Simulation summary

With r²SCAN on HSE06 geometries, we obtain for Sn on a lattice site next to an interstitial F atom in c-elemental silicon (charge 0, spin 1/2, about Cs symmetry, nucleus: Si with 3 Si at 2.33 to 2.34 Å and 1 Sn at 2.51 Å, 2.51 Å from the atom with the most spin, mean of 2 alike) (remark: this charge is never the stable one; probably depends on the cell's size) a Voronoi spin population of the atom of 0.039 electrons.